DFT results

Compound, System, Method, Remark, l = 0 component of the spin population in the atom's PAW augmentation sphere [electrons], p-orbital spin population in the atom's PAW sphere [electrons], net spin of d character in the atom's projector augmented-wave sphere [electrons]
low-density a-InGaZnO4 (ρ = 5.24 g/cm³), "Zn atom (neighbours O at 1.89 and 1.95 Å; nearest metal Ga at 3.13 Å; 1.92 Å from the defect) with the most spin in its sphere at an O vacancy (charge +1; the missing O was bonded to 2 In and 1 Zn; nearest metals Zn at 1.9 Å, In at 2.3 Å, In at 2.5 Å, Ga at 3.1 Å and Ga at 3.8 Å)", HSE06 on r²SCAN geometries, a learned potential made the glass; this form is never the stable one in HSE06, 0.123, 0.062, -0.001